Compound & Case & Method & Remark & Energy change on filling the oxygen vacancy from ½Cl2 (charge 0 before and +1 after, Fermi level at the conduction band edge, negative if favourable) [eV] \\
\hline
substitutional Cl on the O site in amorphous In-Ga-O (In:Ga = 3:1) & O site originally coordinated by four In atoms at 2.15, 2.16, 2.17 and 2.21 Å & HSE06 (relaxed in HSE06) & a learned potential made the glass; not checked against measurements; one site in one model; includes a lasting rearrangement of the glass & -2.15 \\